DFT results

crystal  case  functional  remark  result
reaction Ru(acac)* + O* → Ru* + CH3C(O)2CHC(CH3)O* on Ru(0001)  acac: acetylacetonate  harmonic transition-state theory on RPBE//rev-vdW-DF2  the saddle is only one stage's, and another may be higher; DFT didn't follow the whole path  log10 k_fwd (s⁻¹ per site, unit coverages) at 200 °C -12.8; log10 k_fwd (s⁻¹ per site, unit coverages) at 300 °C -8.6; log10 k_fwd (s⁻¹ per site, unit coverages) at 400 °C -5.7; log10 of the reverse rate constant in s⁻¹ at 300 °C, per site at unit coverages 7.7
dissociation of adsorbed SiHOCH(CH3)2 into SiOCH(CH3)2* and H* on Si-terminated C54 TiSi2(111)  -  harmonic transition-state theory on RPBE//rev-vdW-DF2  -  log10 of the forward rate constant in s⁻¹ at 200 °C 6.1; log10 of the forward rate constant in s⁻¹ at 300 °C 7.4; log10 of the forward rate constant in s⁻¹ at 400 °C 8.2; log10 of the reverse rate constant in s⁻¹ at 300 °C, per site at unit coverages 9.6
decomposition of surface-bound CH3C(C)CH2 to surface-bound CH3C(C)CH and hydrogen adatom on Rh(111)  -  harmonic transition-state theory on RPBE//rev-vdW-DF2  -  log10 of the forward rate constant in s⁻¹ at 200 °C 7.9; log10 of the forward rate constant in s⁻¹ at 300 °C 8.8; log10 of the forward rate constant in s⁻¹ at 400 °C 9.5; log10 of the reverse rate constant in s⁻¹ at 300 °C, per site at unit coverages 8.2
N(CH3)2(a) + NH3(a) → HN(CH3)2(a) + NH2(a) on a Mo(110) surface  -  harmonic transition-state theory on optB88-vdW//rev-vdW-DF2  the same calculation in rev-vdW-DF2 missed its lab check on barriers  log10 k_fwd (s⁻¹ per site, unit coverages) at 200 °C 5.2; log10 k_fwd (s⁻¹ per site, unit coverages) at 300 °C 6.4; log10 k_fwd (s⁻¹ per site, unit coverages) at 400 °C 7.3; log10 of the reverse rate constant in s⁻¹ at 300 °C, per site at unit coverages 6.5
elementary step SiF2CH3* → CH3* + SiF2* on NiSi(111) with mixed Ni/Si termination  -  harmonic transition-state theory on RPBE//rev-vdW-DF2  a stray imaginary mode, so a lower structure may lie near  log10 of the forward rate constant in s⁻¹ at 200 °C 1.6; log10 of the forward rate constant in s⁻¹ at 300 °C 3.5; log10 of the forward rate constant in s⁻¹ at 400 °C 4.9; log10 of the reverse rate constant in s⁻¹ at 300 °C, per site at unit coverages 0.7
reaction acac* → CH3C(CH)O* + CH3CO* on Ir(111)  acac: acetylacetonate  harmonic transition-state theory on rev-vdW-DF2  this method missed its lab check on barriers  log10 of the forward rate constant in s⁻¹ at 200 °C 9.1; log10 of the forward rate constant in s⁻¹ at 300 °C 9.8; log10 of the forward rate constant in s⁻¹ at 400 °C 10.3; log10 of the reverse rate constant in s⁻¹ at 300 °C, per site at unit coverages 2.1
formation of Mo(NH2)(HF)F4* from Mo(NH3)F5* on the Mo/N-terminated (001) surface of β-Mo2N  -  harmonic transition-state theory on RPBE//rev-vdW-DF2  a reactant or product has no intact minimum; further bonds break past the saddle  log10 of the forward rate constant in s⁻¹ at 200 °C 11.3; log10 of the forward rate constant in s⁻¹ at 300 °C 11.7; log10 of the forward rate constant in s⁻¹ at 400 °C 11.9
CH3CH2C(O)CHCHCHCH + O → CH3CHC(O)CHCHCHCH + OH reaction with all species adsorbed on Ni(111)  -  harmonic transition-state theory on rev-vdW-DF2  this method missed its lab check on barriers; the barrier may be too low, as DFT didn't follow the whole path  log10 k_fwd (s⁻¹ per site, unit coverages) at 200 °C 5.4; log10 k_fwd (s⁻¹ per site, unit coverages) at 300 °C 6.6; log10 k_fwd (s⁻¹ per site, unit coverages) at 400 °C 7.5
decomposition of adsorbed cyclo[CCHCH2CHCHCHCHCH] to adsorbed cyclo[CCCH2CHCHCHCHCH] and adsorbed H on Si-terminated IrSi(011) (cell axes b < a < c)  -  harmonic transition-state theory on optB88-vdW//rev-vdW-DF2  the same calculation in rev-vdW-DF2 missed its lab check on barriers  log10 of the forward rate constant in s⁻¹ at 200 °C 6.8; log10 of the forward rate constant in s⁻¹ at 300 °C 8.2; log10 of the forward rate constant in s⁻¹ at 400 °C 9.2; log10 of the reverse rate constant in s⁻¹ at 300 °C, per site at unit coverages 5.9